Computed values

hybrid DFT (HSE06) run on KAuBr2Cl2 (space group C2/c) finished: calculated direct band gap = 2.44 eV, calculated band-gap energy (incl. SOC) = 2.33 eV, calculated SOC-corrected minimum direct gap = 2.44 eV
hybrid DFT (HSE06) run on lithium zinc oxide (Li10Zn4O9) (space group P42/nmc) finished: calculated direct band gap = 4.14 eV, calculated band-gap energy (incl. SOC) = 4.14 eV
hybrid DFT (HSE06) run on SmYS2Br2 (space group Pmm2) (remark: 4f levels left out) finished: calculated direct band gap = 3.75 eV
hybrid DFT (HSE06) run on AgBF4 (space group Cmcm) finished: calculated direct band gap = 5.43 eV, calculated band-gap energy (incl. SOC) = 5.18 eV, calculated SOC-corrected minimum direct gap = 5.28 eV
hybrid DFT (HSE06) run on C16H14N2O3S (space group P-1) finished: calculated direct band gap = 3.50 eV, calculated band-gap energy (incl. SOC) = 3.50 eV
hybrid DFT (HSE06) run on Li4Ca2MgSi2N6 (space group C2/m) finished: calculated direct band gap = 4.63 eV, calculated band-gap energy (incl. SOC) = 4.59 eV
hybrid DFT (HSE06) run on PbInO(AsO4) (space group C2/c) finished: calculated direct band gap = 4.78 eV, calculated band-gap energy (incl. SOC) = 4.55 eV, calculated SOC-corrected minimum direct gap = 4.62 eV
hybrid DFT (HSE06) run on rubidium calcium indium chloride (RbCaInCl4) (space group I4mm) finished: calculated direct band gap = 4.46 eV, calculated band-gap energy (incl. SOC) = 4.42 eV
hybrid DFT (HSE06) run on potassium monoferrite (space group Pbca) finished: calculated direct band gap = 4.73 eV
hybrid DFT (HSE06) run on manganese hafnium sulfide (Mn2Hf3S8) (space group C2/m) finished: calculated direct band gap = 1.63 eV, calculated band-gap energy (incl. SOC) = 1.62 eV
hybrid DFT (HSE06) run on Pu3AsO3 (space group R-3) finished: calculated direct band gap = 0.44 eV
hybrid DFT (HSE06) run on cesium bismuth oxide (CsBiO2) (space group C2/c) finished: calculated direct band gap = 3.40 eV, calculated band-gap energy (incl. SOC) = 3.32 eV, calculated SOC-corrected minimum direct gap = 3.33 eV
r²SCAN+rVV10 run on K(H2)(SH) (space group Pmc21) finished: calculated direct band gap = 4.37 eV
hybrid DFT (HSE06) run on BaZnSi3O8 (space group P-1) finished: calculated direct band gap = 6.04 eV, calculated band-gap energy (incl. SOC) = 6.03 eV
r²SCAN+rVV10 run on LiBiP2Se6 (space group R-3) finished: calculated direct band gap = 1.96 eV, calculated band-gap energy (incl. SOC) = 1.46 eV
hybrid DFT (HSE06) run on Rb2SnBr3Cl (space group Immm) finished: calculated direct band gap = 1.58 eV, calculated band-gap energy (incl. SOC) = 1.45 eV, calculated SOC-corrected minimum direct gap = 1.45 eV